DFT results

SCAN+rVV10 predicts that monoclinic ZrSeS (Cm) has a mixing energy relative to ZrS2 and ZrSe2 in the P63mc structure of 3.693 meV per atom.